Computed values

r²SCAN gives Sc4N2Se3 in C2/m a highest polar longitudinal optical phonon frequency of 778 cm-1.